Within ωB97M-V//ωB97X-D3(BJ), the gas-phase dissociation MoCp2(NH2)2⁻ → MoCp2(NH2)⁻ + NH2 (remark: not checked against measurements; a ground state's spin is unsure) is found to have a dissociation energy at 0 K of 1.97 eV.